DFT results

a shorted capacitor of tetragonal (P4mm) BaTiO3 (001) between RuO2-ended SrRuO3(001) electrodes, 17 cation planes thick, ending in BaO, cubic perovskite SrRuO3 strained to fit the film, abrupt single-domain model, with Ca in place of all the outermost cations at its top interface, polarized away from the top interface
functional: RPBE on r2SCAN+rVV10 geometries
remark: not checked against measurements; sensitive to spin; a band edge is near the Fermi level in r2SCAN+rVV10, so carriers may spill into the film; sensitive to spin in the reference capacitor
shift of the top interface's electron barrier from the stoichiometric interface's: 0.01 eV

wurtzite-phase Al0.67Sc0.33N(0001) layer between two platinum (111) contacts held at the same potential, 8 cation planes thick, ordered alloy with zigzag chains of the rarer cation, fcc Pt strained to fit the film, abrupt single-domain model, with Si in place of all the outermost cations at its top interface, polarized toward the top interface
functional: TASK on r2SCAN+rVV10 geometries
remark: not checked against measurements; an electrode reconstructed
shift of the top interface's electron barrier from the stoichiometric interface's: 0.21 eV

a shorted capacitor of polar (Pca21) Hf0.5Zr0.5O2 (111) between Ru(0001) electrodes, 6 cation planes thick, ordered alloy, hcp Ru strained to fit the film, abrupt single-domain model, polarization counted from cubic fluorite, with La in place of all the outermost cations and 1/2 O removed for each outermost cation at its top interface, polarized away from the top interface
functional: LDA on r2SCAN+rVV10 geometries
remark: not checked against measurements
shift of the top interface's electron barrier from the stoichiometric interface's: 0.61 eV

MFM capacitor at V = 0 (film: Pca21 Hf0.5Zr0.5O2 (001), both electrodes: Mo (110)), 8 cation planes thick, ordered alloy, bcc Mo strained to fit the film, abrupt single-domain model, polarization counted from cubic fluorite, with 1 O added for each outermost cation at its top interface, polarized toward the top interface
functional: LDA on r2SCAN+rVV10 geometries
remark: not checked against measurements
shift of the top interface's electron barrier from the stoichiometric interface's: 0.16 eV

capacitor at V = 0 (film: wurtzite Al0.67Sc0.33N (0001), both electrodes: TiN (111) with Ti termination), 8 cation planes thick, ordered alloy with zigzag chains of the rarer cation, rock-salt TiN strained to fit the film, abrupt single-domain model, with 1/3 N removed for each outermost cation at its top interface, polarized toward the top interface
functional: r2SCAN+rVV10
remark: not checked against measurements; the electrode is strained by up to 5.6%
shift of the top interface's electron barrier from the stoichiometric interface's: -1.18 eV

a shorted capacitor of polar (Pca21) Hf0.5Zr0.5O2 (001) between W(110) electrodes, 8 cation planes thick, ordered alloy, bcc W strained to fit the film, abrupt single-domain model, polarization counted from cubic fluorite, with W in place of all the outermost cations and 1 O added for each outermost cation at its top interface, polarized away from the top interface
functional: r2SCAN+rVV10
remark: not checked against measurements; the film became distorted at an interface
shift of the top interface's electron barrier from the stoichiometric interface's: 0.66 eV

zero-bias junction of FE Hf0.5Zr0.5O2(001) (Pca2_1) with Ti-terminated TiN(111) on both sides, thickness 8 cation planes, ordered alloy, NaCl-type TiN strained to the film, abrupt single-domain model, cubic fluorite as the polarization reference, top interface with 1/6 additional O per outermost cation, polarization up (toward the top)
functional: r2SCAN+rVV10
remark: not checked against measurements; sensitive to spin; the reference film became distorted at an interface
shift of the top interface's electron barrier from the stoichiometric interface's: 0.33 eV

wurtzite-phase Al0.67Sc0.33N(0001) layer between two aluminum (111) contacts held at the same potential, 8 cation planes thick, ordered alloy with zigzag chains of the rarer cation, fcc Al strained to fit the film, abrupt single-domain model, with 1/3 H added for each outermost cation at its top interface, polarized away from the top interface
functional: RPBE on r2SCAN+rVV10 geometries
remark: not checked against measurements; an electrode reconstructed; an electrode reconstructed in the reference capacitor
shift of the top interface's electron barrier from the stoichiometric interface's: 0.04 eV